With rev-vdW-DF2, we obtain for the CH3C(CH2)O adsorbate on the N/Ti-terminated TiN(100) facet a Bader charge on the adsorbate (net) of -0.65 e, a ΔΦ upon adsorption (1 adsorbate per 1.07 nm²) of 0.20 eV and a highest-frequency harmonic mode of the adsorbate of 3139 cm-1.

Calculations on the reaction Ti(CH3CH(CH3)O)4* + H* → Ti(CH3CH(CH3)O)3* + CH3CH(CH3)OH* on Al-terminated Al3Ti(110) with rev-vdW-DF2 (remark: this method missed its lab check; the saddle is only one stage's, and another may be higher; DFT didn't follow the whole path) yield an activation energy relative to the separately adsorbed reactants of 1.92 eV.